Calculated properties

We ran PBEsol on a freestanding sheet of CdSSeSn (-1.6% equibiaxial in-plane strain) and found that its theoretical electronic band gap is 0.2 eV.
We ran HSE06 on Cr<sub>4</sub>MgSe<sub>8</sub> [R3m, rhombohedral] and found that its theoretical electronic band gap is 0.0 eV.
We ran PBEsol on Al<sub>2</sub>O<sub>6</sub>PbZr [R32, rhombohedral] (lattice parameters set to BaAl<sub>2</sub>ZrO<sub>6</sub> values) and found that its theoretical electronic band gap is 2.2 eV.
We ran PBEsol on CNTaW [Pmm2, orthorhombic] (lattice parameters set to TaNbCN values) and found that its theoretical electronic band gap is 0.0 eV.